With HSE06 on r2SCAN+rVV10 geometries, we obtain for a freestanding (010)-oriented monoclinic Hf0.5Zr0.5O2 (P21/c) thin film with a thickness of 6 cation layers (alternate-plane Hf/Zr ordering, ε_biaxial = +3%, bare surfaces) (remark: not checked against measurements; the k-mesh can miss a band edge) a surface ionization potential on the side where the vacuum level lies higher of 8.67 eV, a depth of the valence band maximum below the lower of the two surface vacuum levels of 8.58 eV, an electron affinity (EA) at the higher-vacuum-level face of 3.56 eV, an electron affinity (EA) on the lower-vacuum-level side of 3.46 eV and a theoretical energy gap (counting any surface states) of 5.11 eV.
With one-shot HSE06 on r2SCAN+rVV10 orbitals and geometries, we obtain for a free-standing (100) slab of antipolar orthorhombic (Pbca) HfO2 with 6 cation layers (hkl in the 10.0 × 5.2 × 5.0 Å cell setting, 2 HF/26 Å² adsorbed on each face) (remark: this method missed its lab check; sensitive to the arrangement of H; the k-mesh can miss a band edge) an IE from the bulk valence band edge (two-face mean) of 8.87 eV.
Calculations on a free-standing (111) film of 4 cation layers cut from cubic P-43m ZrO2 (bare, held to its symmetry) with HSE06 on r2SCAN+rVV10 geometries (remark: this method missed its lab check; keeps its phase only while its symmetry is held; the k-mesh can miss a band edge) yield an ionisation energy from the bulk band edge (face with the higher vacuum level) of 8.33 eV and an E_vac − E_VBM(bulk) on the side with the lower vacuum level of 8.27 eV.